First-principles data

Within LAK ΔSCF on r2SCAN geometries, an In atom (neighbours O at 2.12, 2.13, 2.16, 2.21, 2.33 and 2.52 Å; nearest metal Zn at 3.05 Å) in a-InGaZnO4 (quenched, defect-free, sample ID 6) (remark: not checked against measurements; a learned potential made the glass) is found to have a XPS chemical shift ΔEb of the In 3d level relative to its mean in the defect-free film of 0.35 eV.